{"formula": "hcp Ru(0001) roughened by a compact island of about half a monolayer of its own atoms", "case": "101 Å² surface cell", "xc": "PBEsol + Boltzmann transport", "remark": "the same calculation in r2SCAN missed its lab check", "diffuse scattering fraction 1 - p (0 for specular scattering)": 0.719, "thickness-normalized surface resistivity contribution, Δρ·t per surface, thick film [μΩ cm nm]": 5.17}
{"formula": "Pnma Rh2Si(010) with one adsorbed C atom per cell", "case": "80 Å² surface cell", "xc": "PBEsol + Boltzmann transport", "remark": "the same calculation in r2SCAN missed its lab check on pure metals; a wider cell would probably scatter more", "diffuse scattering fraction 1 - p (0 for specular scattering)": 0.607, "one surface's contribution to (ρ − ρ0)d in a thick film, averaged over all current directions [μΩ cm nm]": 13.80, "thickness-normalised excess resistivity Δρ·d for one surface of a thick film, current in the [100] direction [μΩ cm nm]": 18.43, "thickness-normalised excess resistivity Δρ·d for one surface of a thick film, current in the [001] direction [μΩ cm nm]": 9.17, "diffuse scattering cross section per defect [Å²]": 13.9, "increase in ρt over the clean surface, normalized to 1 defect per nm² [μΩ cm nm]": 3.16}
{"formula": "Al-terminated θ-CuAl2(110) with one adsorbed Al atom per cell", "case": "cut with its top layer 1.35 Å above the next (Al) layer, termination variant 1, 163 Å² surface cell", "xc": "PBEsol + Boltzmann transport", "remark": "the same calculation in r2SCAN missed its lab check on pure metals", "diffuse scattering fraction 1 - p (0 for specular scattering)": 0.460, "one surface's contribution to (ρ − ρ0)d in a thick film, averaged over all current directions [μΩ cm nm]": 5.74, "thickness-normalised excess resistivity Δρ·d for one surface of a thick film, current in the [001] direction [μΩ cm nm]": 4.96, "thickness-normalised excess resistivity Δρ·d for one surface of a thick film, current in the [1-10] direction [μΩ cm nm]": 6.54, "diffuse scattering cross section per defect [Å²]": 13.7, "increase in ρt over the clean surface, normalized to 1 defect per nm² [μΩ cm nm]": 1.71}
{"formula": "CsCl-type OsAl(110) with 7.9 O atoms per nm², deposited at random and annealed", "case": "mean of 2 samples, 102 Å² surface cell", "xc": "PBEsol + Boltzmann transport", "remark": "the same calculation in r2SCAN missed its lab check on pure metals; the bare face reconstructs in this cell", "diffuse scattering fraction 1 - p (0 for specular scattering)": 0.677, "one surface's contribution to (ρ − ρ0)d in a thick film, averaged over all current directions [μΩ cm nm]": 7.35, "thickness-normalised excess resistivity Δρ·d for one surface of a thick film, current in the [001] direction [μΩ cm nm]": 3.51, "thickness-normalised excess resistivity Δρ·d for one surface of a thick film, current in the [1-10] direction [μΩ cm nm]": 11.22}